Within LAK on r²SCAN geometries, an O atom (bonded to 2 In and 2 Zn; 3.81 Å from the defect) at interstitial H (charge +1; as a hydroxyl; nearest metals Zn at 2.4 Å, Zn at 2.5 Å, Zn at 2.5 Å, In at 2.6 Å and Zn at 2.6 Å) in amorphous In-Zn oxide (In:Zn = 1:2) (remark: such values missed their lab check; a learned potential made the glass) is found to have a ¹⁷O NMR quadrupolar coupling parameter C_Q of 1.79 MHz.
Within DFT-r2SCAN, an O atom (bonded to 1 In and 2 Zn; to 1 In, 1 Ga and 2 Zn without the defect; 2.30 Å from the defect) at an O vacancy (charge +2; the missing O was bonded to 1 In, 1 Ga and 1 Zn; nearest metals In at 2.1 Å, Zn at 2.3 Å, Ga at 2.6 Å, Ga at 3.7 Å and Ga at 3.9 Å) in In-Ga-Zn oxide (amorphous, 1:2:1 metal atomic ratio) (remark: such values missed their lab check; a learned potential made the glass) is found to have a ¹⁷O NMR quadrupolar coupling parameter C_Q of 6.54 MHz and an EFG asymmetry parameter η of 0.53.
A Mn(Ti) center in anatase (TiO2) (μ_tot(q = +1) = 2 μB, μ_tot(q = 0) = 3 μB) was studied in DD-r²SCAN (remark: the same atoms are lower as another defect; the spin is unsure; may be a broken-symmetry spin state; the host itself traps this carrier about as well), where its charge-state transition level (+1/0) referenced to the VBM equals 0.91 eV and its charge-state transition level (+1/0) under the CBM equals 3.06 eV.
the gas-phase reaction [Lu(OMe)3]2 → 2 Lu(OMe)3 was studied in a collision-limit estimate on r²SCAN-D4//PBE0-D3(BJ) (remark: not checked against measurements), where its upper-bound log10 k(p→∞) at 200 °C, with k in s⁻¹ equals -11.9, its upper-bound log10 k(p→∞) at 300 °C, with k in s⁻¹ equals -6.4 and its upper-bound log10 k(p→∞) at 400 °C, with k in s⁻¹ equals -2.5.
The reaction Ga-O + NH3 → Ga-NH2 + H-O of one molecule with one Ga-O bond in amorphous Ga2O3 (at one 1.88 Å bond picked as typical, with the attacked Ga bonded to 4 O, and the leaving O to 3 Ga at angles of 123° and 136° to the bond) was studied in transition-state theory on r²SCAN+rVV10 (remark: not checked against measurements; a learned potential made the glass; other bonds change too; may be several orders of magnitude too high; the search is unsure in glasses with a metal; the attacked bond doesn't fully break; no tunnelling or back reaction), where its base-10 logarithm of the per-bond reaction rate in s⁻¹ under equilibrium with the gas phase (p = 1 bar, T = 25 °C) equals -28.9.
A surface Hf atom (bonded to 6 O, and to O of the adsorbate; 3.3 Å below the adsorbate-free surface's top heavy atom) beside intact adsorbed tBuOH on amorphous HfO2 with 6.7 OH per nm² (coverage 0.84 per nm²) was studied in r²SCAN+rVV10 (remark: one small patch, and a learned potential made the glass), where its shortest Hf-O bond distance equals 2.00 Å, its length of the longest hafnium–oxygen bond equals 2.26 Å and its length of the Hf-O bond to the adsorbed species equals 2.36 Å.
Within DFT-r2SCAN, amorphous indium tin oxide (In:Sn = 5:1 in atomic ratio) with interstitial hydrogen (charge +1, hydroxyl O bonded to In at 2.17, 2.31 and 2.33 Å, next O at 1.78 Å from H) (remark: a learned potential made the glass; this method's wavenumbers just missed their lab check) is found to have a harmonic vibrational frequency of the O-H stretch of 3178 cm^-1, an oxygen–hydrogen bond length of 0.993 Å and a Bader charge of the hydrogen atom of 0.62 e.
an O vacancy near the interface of SiO2 on the polar faces of GaN (1.1 Å into the amorphous SiO2 from interface 2, the N face, (000-1), of GaN against SiO2, total charge 0, reaction: Si-Si + a free H atom → Si• + H-Si, or a bridge of H) was studied in r²SCAN+rVV10 (remark: one path at one site in one model; not checked against measurements), where its energy of the initial state relative to the neutral site alone and an isolated H atom equals -0.15 eV, its energy of the transition state relative to the neutral site alone and a free H atom equals 0.32 eV and its E_final (ref. neutral site + isolated H atom) equals -1.33 eV.
amorphous Ru37Ta37N26 with one added Sb atom (initially placed in the largest voids and relaxed, averaged over sites) was studied in PBEsol on r²SCAN geometries (remark: the same calculation in r2SCAN missed its lab check; a learned potential made the glass; single hops understate the barrier to diffusion), where its lowest single-hop migration barrier equals 3.10 eV and its E_sol at the TS of the minimum-barrier hop (vs. bulk Sb) equals 3.75 eV.
The band of the C-C stretch of CH bonded to two C and Ru (mixed with the bend of CH bonded to two C and Ru; skeletal bend at Ru bonded to two C and 9 Ru; the 4th highest in wavenumber of 4 such; one mode per cell) at the reacting site after the step RuCp2 → Ru(C5H5)* + C5H5* on (2×2)-O/Ru(0001), 0.25 ML in hcp hollow sites (in-plane cell area of 1.0 nm²) was studied in DFT-PBEsol (remark: the product may have lower forms), where its average interatomic distance in the bonds that stretch equals 1.462 Å.
the reaction Rh(hfac)(CO)* → Rh(CO)* + hfac* on Rh(100) (hfac: hexafluoroacetylacetonate) was studied in harmonic transition-state theory on RPBE//rev-vdW-DF2, where its 200 °C forward rate constant, log10(k/s⁻¹) equals 1.8, its 300 °C forward rate constant, log10(k/s⁻¹) equals 3.7, its 400 °C forward rate constant, log10(k/s⁻¹) equals 5.1 and its 300 °C reverse rate constant per site at unit coverages, log10(k/s⁻¹) equals 5.9.
The band of the symmetric Sn-H stretch of SnH3 bonded to Si (one mode per cell) at the reacting site after the step SnH4(g) → SnH3* + H* (at two bonded surface atoms (bare Si and bare Si)) on Si(110) slab with H atoms on the remaining surface sites (in-plane cell area of 1.3 nm²) was studied in r²SCAN+rVV10 (remark: not checked against measurements; the product may have lower forms), where its infrared band strength per cell for out-of-plane polarisation equals 61 km/mol.
Within r²SCAN+rVV10, the antipolar Pbca phase of ZrO2 with Ca and W substituted on 6.25% and 6.25% of the cation sites, respectively (fully relaxed Zr28Ca2W2O64 supercell, one special quasi-random structure) is found to have an effective coordination number of O of 3.3 and a mean bond distance of O to its bonded neighbours of 2.130 Å.
Ge on Zr's site next to interstitial F in monoclinic ZrO2 in P21/c (charge 0, spin 1/2, about C1 symmetry, nucleus: O with 1 O at 2.07 Å and 3 Zr at 2.10 to 2.16 Å, 2.07 Å from the atom with the most spin) was studied in DFT-HSE06 (remark: a lower, rearranged state exists), where its a_iso(¹⁷O) equals -53.2 MHz, its A_dip(¹⁷O) (A∥ = A_iso + 2A_dip) equals -60.6 MHz, its nuclear quadrupole coupling constant of ¹⁷O equals -3.99 MHz, its EFG asymmetry parameter η equals 0.31, its local spin population from Voronoi analysis equals 0.360 electrons and its s-orbital spin population in the atom's PAW sphere equals 0.009 electrons.
Within HSE06 on r²SCAN geometries, an In atom (bonded to 5 O at 2.07 to 2.23 Å) in amorphous In-Zn oxide (In:Zn = 2:1) (defect-free, quenched sample 6) (remark: such values missed their lab check, which had only other elements; a learned potential made the glass) is found to have a ¹¹⁵In NMR quadrupolar coupling parameter C_Q of -217 MHz.
Within r²SCAN+rVV10, one H2 molecule in a-Zr2Al2O7 (most stable location in one simulation box, center-to-nearest-atom distance in undisturbed glass: 1.21 Å, shortest contact: H···Al 2.09 Å) (remark: not checked against measurements; a learned potential made the glass; bonds of the glass change; for the intact gas, which may also react with the glass) is found to have an incorporation energy E_inc (free-gas reference, negative means bound) of 0.57 eV and a ΔZPE of dissolution of 0.18 eV.
An O atom (bonded to 1 In, 1 Ga and 2 Zn; 2.97 Å from the defect) at an O vacancy with one H 2.3 Å away (charge -1; as H on metal; the missing O was bonded to 1 Ga and 3 Zn; the metals nearest to the vacant site are Ga at 1.5 Å, Zn at 1.7 Å, Zn at 1.7 Å, Zn at 2.6 Å and In at 3.4 Å) in In-Ga-Zn oxide (amorphous, 1:3:6 metal atomic ratio) was studied in DFT-r2SCAN (remark: not checked against measurements; a learned potential made the glass; metals trap two of the electrons, and in HSE06 such forms are almost never as stable as charge +1; without the cell's charged background, about 0.2 eV higher per unit of positive charge; with the core hole its sign may differ), where its initial-state O 1s core-level shift (CLS) from the mean O binding energy in the defect-free film equals 0.14 eV and its initial-state ΔBE(O 1s) vs. the same atom without the defect equals 0.04 eV.
Within DFT-r2SCAN, silver diffusing by the vacancy mechanism in iridium oxide (IrO2) in P42/mnm (on the Ir sublattice, in a pair with one Ir vacancy) (remark: a structure wasn't relaxed in its final electronic state) is found to have a Bader charge on Ag in the most stable configuration of 1.22 e, a m_Ag, lowest-energy state of 0 μB, a ground-state relaxation volume of 0.9 Å^3 and a shortest Ag-O distance in the lowest-energy state of 2.01 Å.
Ru(acac)3 adsorbed on Al-terminated RuAl(100) precovered with 4.3 C2H5 per nm² (1.61 nm² cell, acac: acetylacetonate) was studied in optB88-vdW//rev-vdW-DF2 (remark: the same calculation in rev-vdW-DF2 missed its lab check on clean surfaces), where its adsorbate binding energy (negative = attractive) equals -1.30 eV and its shift in adsorption energy vs. the clean surface (positive if weaker) equals 2.56 eV.
an O vacancy with added N near the interface of amorphous HfO2 on amorphous Al2O3 (0.1 Å into the amorphous Al2O3 from interface 1) was studied in DFT-HSE06 (remark: one site in one model; shallow levels aren't counted; the defect moves or rebonds away from this site; a nearby site is lower; a lower state of another sort isn't counted; includes a wider rearrangement of the stack; a more oxidized form may be more stable; its depth differs with its charge), where its q(EF = E_VBM), a-HfO2 equals 5 e and its thermodynamically stable charge state for EF at the a-HfO2 CBM equals -1 e.
Si2H6 adsorbed on Ir(211) precovered with 1.6 hfac per nm² (1.82 nm² cell, hfac: hexafluoroacetylacetonate) was studied in rev-vdW-DF2 (remark: this method missed its lab check on clean surfaces; it may split as it lands), where its adsorbate binding energy (negative = attractive) equals -0.43 eV.
Within DFT-r2SCAN, an O atom (bonded to 4 In; 3.34 Å from the defect) at an O vacancy holding one H (charge -1; as H on metal; the missing O was bonded to 3 In and 1 Zn; nearest metals In at 2.1 Å, In at 2.1 Å, Zn at 2.2 Å, In at 2.6 Å and Zn at 3.7 Å) in In-Ga-Zn oxide (amorphous, 10:1:1 metal atomic ratio) (remark: such values missed their lab check; a learned potential made the glass; it may ionize in a larger cell; metals trap two of the electrons, and in HSE06 such forms are almost never as stable as charge +1; the sign means little, as η is near 1) is found to have a ¹⁷O NMR quadrupolar coupling parameter C_Q of -2.54 MHz and an EFG asymmetry parameter η of 0.99.
the reaction 5 TiCl4(g) + 32 SiHCl3(g) → Ti5Si3(s) + 29 SiCl4(g) + 16 H2(g) was studied in r²SCAN+rVV10//rev-vdW-DF2 (remark: this method missed its lab check, putting depositions too far uphill), where its electronic energy of reaction equals 2.83 eV, its reaction free energy at 200 °C with each gas at 1 bar equals 1.08 eV, its reaction free energy at 300 °C with each gas at 1 bar equals 0.84 eV and its reaction free energy at 400 °C with each gas at 1 bar equals 0.58 eV.
germanium (space group Fd-3m) with a substitutional cadmium concentration of 1.4×10²¹ atoms/cm³ (3.12 at.%) (neutral dopants in a periodic supercell, undoped r2SCAN lattice parameters, without SOC, CBM taken at L) was studied in DFT-r2SCAN (remark: not checked against measurements), where its ratio of free-hole concentration to dopant concentration equals 2.
the intermediate in the aqueous cleavage of the Y-O bond of Y(OH)2(H2O)-OSi(OH)3 (a cluster model of a silicate of Y) by HF with H3O⁺ (3 further explicit waters, etchant at 1 mol/L, its parts already together, a path on which the metal first binds the new group; at this point: with the bond whole and a new group other than water on the metal) was studied in ωB97M-V/SMD//B3LYP-D4, where its Y(central)–O(leaving) Wiberg index equals 0.61, its q_IAO(central Y) equals 1.46 e, its partial charge on the leaving oxygen from intrinsic atomic orbital analysis equals -1.00 e and its WBI(Y–F, new bond) equals 0.51.
aqueous [Co(C2H8N2)3]²⁺ (octahedral, quartet, ligand bound by 6 amine N; ligand, in any protonation state: ethylenediamine) was studied in B3LYP-D4/C-PCM with no outer waters, where its highest harmonic vibrational frequency equals 3554 cm^-1.
the reaction Cu(P(CH3)3)(Cp)* + O* → Cu(cyclo[CCHCHCHCH])(P(CH3)3)* + OH* on Cu(111) was studied in RPBE//rev-vdW-DF2, where its activation energy Ea (reference: reactants adsorbed separately) equals 0.78 eV.
The (Vac(Ca)–N(i)) defect complex in calcium silicide (CaSi) in Cmcm was studied in PBEsol + defect scattering theory (remark: not checked against measurements), where its orientationally averaged specific residual resistivity (dilute limit) equals 62.1 μΩ cm per at.%.
Within DFT-HSE06, Os on In's site in bixbyite In2O3 in Ia-3 (on the In site with 6 O neighbours at a mean 2.18 Å, net spin 2 μB at charge +3 and 3 μB at charge +2, in a metastable form at charge +3) is found to have a total mass-weighted distortion ΔQ (+3/+2) of 1.89 amu^½ Å and a maximum displacement of any atom between the q = +3 and q = +2 geometries of 0.13 Å.
the reaction Si3H8* + F* → SiH3SiH2SiH2* + HF* on Si/Ti-terminated C54-TiSi2(131) (axes a < b < c) was studied in harmonic transition-state theory on optB88-vdW//rev-vdW-DF2 (remark: the same calculation in rev-vdW-DF2 missed its lab check on barriers; only an estimate, as no saddle converged; further bonds break past the saddle), where its log10 of the forward rate constant in site⁻¹ s⁻¹ at 200 °C and unit coverages equals -7.8, its log10 of the forward rate constant in site⁻¹ s⁻¹ at 300 °C and unit coverages equals -4.0 and its log10 of the forward rate constant in site⁻¹ s⁻¹ at 400 °C and unit coverages equals -1.3.
Within r²SCAN on HSE06 geometries, Si on C's site next to vanadium (V, which isn't a vacancy) on Si's site in 4H-SiC in P63mc (4H polytype, charge 0, spin 1/2, on the quasi-cubic site of C and the quasi-cubic site of Si, about C1 symmetry, nucleus: Si with 3 Si at 2.18 to 2.19 Å and 1 V at 2.28 Å, part of the defect, 2.28 Å from the atom with the most spin) is found to have a local spin population from Voronoi analysis of -0.006 electrons.
Within r²SCAN ΔSCF, a Ga atom (neighbours O at 1.83, 1.87 and 1.89 Å; H at 1.56 Å; nearest metal Ga at 3.01 Å; 1.56 Å from the defect) at an O vacancy with one H 3.9 Å away (charge +1; as H on metal; the missing O was bonded to 3 Ga; the metals nearest to the vacant site are Ga at 1.8 Å, Ga at 2.1 Å, Ga at 2.4 Å, Ga at 2.9 Å and Ga at 3.2 Å) in amorphous Ga-Zn oxide (Ga:Zn = 5:1) (remark: not checked against measurements; a learned potential made the glass; without the cell's charged background, about 0.2 eV higher per unit of positive charge) is found to have a core-electron binding energy shift ΔCEBE of Ga 2p from the Ga mean in the defect-free film of 0.03 eV.